Computed values

Hf0.5Zr0.5O2 in the orthorhombic Pbcn structure with 6.25% Ti substitution on the cation sublattice, film constrained in plane to the (001) net of the polar phase, biaxially strained by 0%, own lowest-energy orientation, alloy modeled by one Hf15Zr15Ti2O64 SQS by HSE06 on r2SCAN+rVV10 geometries (remark: not checked against measurements) => energy relative to the polar Pca21 film 14.8 meV per formula unit
ZrO2 in the tetragonal P42/nmc phase with 6.25% cerium substitution on the cation sublattice, film constrained in plane to the (111) net of the polar phase, biaxially strained by +2%, own lowest-energy orientation, alloy modeled by one Zr30Ce2O64 SQS by DFT (LDA) (remark: the same calculation in r2SCAN+rVV10 missed its lab check; the tetragonal cell is distorted, and is tetragonal only on average) => energy relative to the polar Pca21 film -2.3 meV per formula unit
monoclinic P21/c Hf0.5Zr0.5O2 doped with 6.25% Si on the cation sites, film constrained in plane to the (111) net of the polar phase, biaxially strained by -2%, own lowest-energy orientation, alloy modeled by one Hf15Zr15Si2O64 SQS by DFT-PBEsol (remark: not checked against measurements; the monoclinic phase is strongly distorted) => energy relative to the polar Pca21 film -29.2 meV per formula unit
antipolar orthorhombic (Pbca) ZrO2, clamped to the polar phase's (001) plane at -1% biaxial strain, in its own lowest orientation by HSE06 on r2SCAN+rVV10 geometries (remark: not checked against measurements) => energy relative to the polar Pca21 film -13.2 meV per formula unit
tetragonal (P42/nmc) HfO2, clamped to the polar phase's (101) plane at +2% biaxial strain, in its own lowest orientation by DFT-r2SCAN (remark: the same calculation in r2SCAN+rVV10 missed its lab check; the tetragonal cell is distorted, and is tetragonal only on average) => energy relative to the polar Pca21 film 55.3 meV per formula unit
polar orthorhombic HfO2 (space group 29) with a cation-site Si fraction of 6.25%, film constrained in plane to the (111) net of the polar phase, biaxially strained by 0%, own lowest-energy orientation, alloy modeled by one Hf30Si2O64 SQS by DFT (LDA) (remark: not checked against measurements) => energy relative to the polar Pca21 film 0.0 meV per formula unit
orthorhombic Hf0.5Zr0.5O2 (space group Pbca, antipolar), film constrained in plane to the (111) net of the polar phase, biaxially strained by +2%, own lowest-energy orientation, alloy modeled by one Hf16Zr16O64 SQS by r2SCAN+rVV10 (remark: not checked against measurements) => energy relative to the polar Pca21 film -6.0 meV per formula unit
Mg-doped orthorhombic Pbcn HfO2 with 3.12% of cation sites doped and charge-compensating O vacancies on 1.56% of O sites, film constrained in plane to the (001) net of the polar phase, biaxially strained by 0%, own lowest-energy orientation, alloy modeled by one Hf31MgO63 SQS by DFT-r2SCAN (remark: not checked against measurements) => energy relative to the polar Pca21 film 50.7 meV per formula unit
antipolar o-Hf0.5Zr0.5O2 (Pbca) with 6.25% Y cation substitution compensated by 1.56% vacancies on the O sublattice, film constrained in plane to the (001) net of the polar phase, biaxially strained by -3%, own lowest-energy orientation, alloy modeled by one Hf15Zr15Y2O63 SQS by r2SCAN+rVV10 (remark: not checked against measurements) => energy relative to the polar Pca21 film -86.4 meV per formula unit
monoclinic P21/c Hf0.5Zr0.5O2 doped with 6.25% Ge on the cation sites, film constrained in plane to the (001) net of the polar phase, biaxially strained by 0%, own lowest-energy orientation, alloy modeled by one Hf15Zr15Ge2O64 SQS by r2SCAN+rVV10 (remark: not checked against measurements) => energy relative to the polar Pca21 film -15.4 meV per formula unit
antipolar o-Hf0.5Zr0.5O2 (Pbca) with 3.12% Ca cation substitution compensated by 1.56% vacancies on the O sublattice, film constrained in plane to the (111) net of the polar phase, biaxially strained by -2%, own lowest-energy orientation, alloy modeled by one Zr16Hf15CaO63 SQS by DFT-r2SCAN (remark: not checked against measurements) => energy relative to the polar Pca21 film -18.6 meV per formula unit
Y-doped, O-deficient tetragonal ZrO2 (P42/nmc) with Y on 6.25% of cation sites and compensating vacancies on 1.56% of O sites, film constrained in plane to the (001) net of the polar phase, biaxially strained by -3%, own lowest-energy orientation, alloy modeled by one Zr30Y2O63 SQS by DFT (LDA) (remark: the same calculation in r2SCAN+rVV10 missed its lab check) => energy relative to the polar Pca21 film -59.3 meV per formula unit
monoclinic (P21/c) HfO2 with Al on 6.25% of the cation sites and compensating vacancies on 1.56% of the O sites, clamped to the polar phase's (001) plane at +2% biaxial strain, in its own lowest orientation, one quasi-random Hf30Al2O63 cell by DFT-PBEsol (remark: not checked against measurements) => energy relative to the polar Pca21 film -86.1 meV per formula unit
Ba-doped m-HfO2 (P21/c), 3.12 cat% Ba, with 1.56% compensating O vacancies, film constrained in plane to the (111) net of the polar phase, biaxially strained by -1%, own lowest-energy orientation, alloy modeled by one Hf31BaO63 SQS by HSE06 on r2SCAN+rVV10 geometries (remark: not checked against measurements) => energy relative to the polar Pca21 film 4.3 meV per formula unit
antipolar o-Hf0.5Zr0.5O2 (Pbca) with 6.25% Sc cation substitution compensated by 1.56% vacancies on the O sublattice, film constrained in plane to the (001) net of the polar phase, biaxially strained by +1%, own lowest-energy orientation, alloy modeled by one Hf15Zr15Sc2O63 SQS by DFT (LDA) (remark: not checked against measurements) => energy relative to the polar Pca21 film -17.7 meV per formula unit
polar orthorhombic ZrO2 (space group 29) with a cation-site Ti fraction of 6.25%, film constrained in plane to the (001) net of the polar phase, biaxially strained by +2%, own lowest-energy orientation, alloy modeled by one Zr30Ti2O64 SQS by DFT-PBEsol (remark: not checked against measurements) => energy relative to the polar Pca21 film -10.0 meV per formula unit